{"formula": "gaseous triisopropoxooxovanadium (VO(OiPr)3)", "case": "V atom (bonded to 4 O), one molecule in free space", "xc": "r2SCAN+rVV10", "V-O bond length (min) [Å]": 1.59, "distance from V to its farthest bonded O neighbor [Å]": 1.77}